Computed values

With HISS, we obtain for Cu6TiIn (Pmm2) (1 + 1 superlattice) a density of electronic states g(E) within roughly 0.4 eV on either side of the Fermi level of 0.292 states/eV per atom.
Calculations on orthorhombic MnNiSeS (Pmm2, no. 25) (1/1 SL) with HSE06 yield a density of electronic states g(E) within roughly 0.4 eV on either side of the Fermi level of 0.328 states/eV per atom.
Calculations on monoclinic Pt2Cu3Au3 (P2/m, no. 10) (1/1 SL) with r2SCAN+rVV10 yield a density of electronic states g(E) within roughly 0.4 eV on either side of the Fermi level of 0.347 states/eV per atom.
Calculations on TiNbFe3Pt3 (Pmmm) (2 + 2 superlattice) with PBEsol yield a density of electronic states g(E) within roughly 0.4 eV on either side of the Fermi level of 0.765 states/eV per atom, a spin polarization near the Fermi level of -54.46 % and a largest on-site spin moment of 2.462 μ_B.